compound; system; theory; remark; energy of the heaped or upright form less the flat-lying form [eV]
adsorbed Mo4 cluster on the basal plane of monolayer 1T-HfS2; without surface reaction; r²SCAN+rVV10; "this method missed its lab check; rests on an intact structure that is metastable against reacting with the surface; the flat form isn't level"; -0.57
Cu_4 cluster on the clean TiN(100) surface; without surface reaction; PBEsol; the same calculation in r2SCAN+rVV10 missed its lab check; -0.12
Cu cluster with 3 atoms on Ru(0001); without surface reaction; r²SCAN+rVV10; "this method missed its lab check; the program warned about an electronic state"; 1.70
Ru cluster with 6 atoms on Pt(111); without surface reaction; PBEsol; "the same calculation in r2SCAN+rVV10 missed its lab check; its magnetic state differs between methods"; 0.66
adsorbed copper cluster of 4 atoms on single-layer WSe2; without surface reaction; r²SCAN+rVV10; this method missed its lab check; 0.02
a 2-atom Ni cluster on bare MgO(100); unreacted with the surface; HSE06+D3(BJ)//r²SCAN+rVV10; the same calculation in r2SCAN+rVV10 missed its lab check; 0.53
4-atom W cluster on α-SiO2(101) (cristobalite) with a surface F density of 4.9 nm⁻²; without surface reaction; r²SCAN+rVV10; "this method missed its lab check; a much lower form may have been missed; rests on an intact structure that is metastable against reacting with the surface"; -0.89
adsorbed tungsten cluster of 5 atoms on single-layer MoS2; without surface reaction; r²SCAN+rVV10; "this method missed its lab check; rests on an intact structure that is metastable against reacting with the surface; the program warned about an electronic state; the flat form isn't level"; -2.30
Ag cluster with 6 atoms on Al(111); without surface reaction; PBEsol; "the same calculation in r2SCAN+rVV10 missed its lab check; a larger cell may hold a lower, longer shape"; 0.42
Ru_2 cluster on the clean RuO2(110) surface; without surface reaction; RPBE; "the same calculation in r2SCAN+rVV10 missed its lab check; rests on an intact structure that is metastable against reacting with the surface; the slab's magnetism may be an artefact"; 1.29
Ag_5 cluster on the clean GaN(10-10) surface; without surface reaction; PBEsol; the same calculation in r2SCAN+rVV10 missed its lab check; 0.22
Ta cluster with 4 atoms on Cu(100); without surface reaction; PBEsol; the same calculation in r2SCAN+rVV10 missed its lab check; 1.36
W_4 cluster on the clean TaC(100) surface; without surface reaction; PBEsol; the same calculation in r2SCAN+rVV10 missed its lab check; 2.96
6-atom cobalt nucleus on clean θ-TaN(0001) (Ta-terminated); without surface reaction; RPBE; the same calculation in r2SCAN+rVV10 missed its lab check; 1.61
Mn_2 cluster on graphene; without surface reaction; r²SCAN+rVV10; this method missed its lab check; 0.34
Pd_4 on 2D hexagonal BN (monolayer); without surface reaction; PBEsol; the same calculation in r2SCAN+rVV10 missed its lab check; -1.49